{"compound": "(010)-oriented PdRb2O2 surface", "space_group": "Cmc21", "system": "film thickness 16.8 Å", "method": "DFT (PBEsol)", "calculated Eg (direct) [eV]": 0.499}
{"compound": "AsP3", "space_group": "Cm", "method": "HSE06+D3(BJ)", "remark": "doubtful", "calculated Eg (direct) [eV]": 0.659}
{"compound": "Ga2Si2O7", "space_group": "C2/m", "system": "(110) surface, 14.5 Å film", "method": "HSE06 hybrid DFT", "calculated Eg (direct) [eV]": 5.181}
{"compound": "Sn2OFBr", "space_group": "Cmme", "method": "r2SCAN meta-GGA", "calculated Eg (direct) [eV]": 2.234}
{"compound": "Mo2WSn2S10", "space_group": "Cm", "system": "ultrathin sheet, 2-layer-thick film", "method": "GAM", "calculated Eg (direct) [eV]": 0.452}
{"compound": "K2PtSb2", "space_group": "Cmcm", "system": "(100) surface, 13.8 Å film", "method": "HSE06 hybrid DFT", "remark": "doubtful: the cells may differ in a second way, such as a distortion that only some of them made, so their differences needn't come from the stated change", "calculated Eg (direct) [eV]": 1.375}
{"compound": "(110)-oriented AuBa2P surface", "space_group": "Fm-3m", "system": "film thickness 13.8 Å", "method": "DFT (PBEsol)", "calculated Eg (direct) [eV]": 0.602}
{"compound": "NaLiZnSe2", "space_group": "C2/m", "system": "(010) surface, 4.0 Å film", "method": "HSE06 hybrid DFT", "calculated Eg (direct) [eV]": 3.379}
{"compound": "(010)-oriented InSb3Se6 surface", "space_group": "P21/m", "system": "film thickness 6.1 Å", "method": "HSE06 hybrid DFT", "remark": "doubtful", "calculated Eg (direct) [eV]": 0.731}
{"compound": "SnF3", "space_group": "Fm-3m", "system": "(001) surface, 13.0 Å film", "method": "HSE06 hybrid DFT", "calculated Eg (direct) [eV]": 4.521}
{"compound": "(010)-oriented Cd5S3SeTe surface", "space_group": "Imm2", "system": "film thickness 4.3 Å", "method": "r2SCAN meta-GGA", "calculated Eg (direct) [eV]": 1.882}
{"compound": "Sn2Pb3S4Se", "space_group": "I4mm", "method": "HISS+SOC", "remark": "doubtful: the gap is so narrow that the bands may be crossed or inverted", "calculated Eg (direct) [eV]": 0.082}
{"compound": "CaZn2P2", "space_group": "P-3m1", "method": "r2SCAN meta-GGA", "calculated Eg (direct) [eV]": 1.442}
{"compound": "SnKFI2", "space_group": "P21/m", "method": "HSE06+D3", "calculated Eg (direct) [eV]": 3.353}
{"compound": "(010)-oriented HgAg2GeSeTe3 surface", "space_group": "Cm", "system": "film thickness 13.3 Å", "method": "HSE06 hybrid DFT", "calculated Eg (direct) [eV]": 1.210}
{"compound": "(110)-oriented half-Heusler NiTiGe surface", "system": "film thickness 11.9 Å", "method": "rVV10", "calculated Eg (direct) [eV]": 0.194}